{"formula": "IrAgS2", "sg": "P-3m1", "xc": "PET-OMAD-S (machine-learned potential)", "cell volume per atom [Å³/atom]": 16.9}
{"formula": "ordered Ga0.4Al0.6", "sg": "R-3m", "xc": "BLYP", "calculated band gap E_g [eV]": 0.00}